| Compound | Space group | Functional | Calculated smallest direct gap [eV] |
|---|---|---|---|
| triclinic AlIn₃N₂PAs | P1, No. 1 | HSE06 | 0.986 |